compound	symmetry	theory	remark	excess enthalpy over a mechanical mixture of P63/mmc NiSn and P63/mmc NiIn [meV/atom]
Ni2InSn	P-6m2	BEEF-vdW	doubtful	-0.642